Calculated properties

the O₅Ta₂ (010) surface (Cmmm, #65) (6.4 Å slab) was studied in DFT-LDA, where its average nearest-neighbor distance equals 1.917 Å, its film thickness t from the outermost nuclear positions equals 4.515 Å and its minimum atomic pair distance r_min equals 1.870 Å.

Within DFT (PBEsol), ordered RuGe₀.₅Si₀.₅ (P2₁, #4) is found to have a softest optical mode frequency at q = 0 (negative if unstable) of 135.6 cm-1.